Simulation summary

InAlP₂ (P-4m2) with a substitutional Mg concentration of 3.4×10²⁰/cm³ (3.12% of Al lattice sites), ordered alloy, periodically repeated neutral dopants, lattice constants fixed at the undoped r2SCAN values, no SOC; TASK on r²SCAN geometries (remark: not checked against measurements); Fermi level below the valence band edge (undoped host with as many holes in jellium) 0.155 eV
ZnSe:Al (F-43m, [Al] = 1.4×10²¹ cm⁻³, 6.25% of the Zn sublattice), neutral dopants in a periodic supercell, undoped r2SCAN lattice parameters; r2SCAN meta-GGA (remark: not checked against measurements); change from spin-orbit coupling in the Fermi level's depth in the band (undoped host with as many electrons in rigid bands) 0.000 eV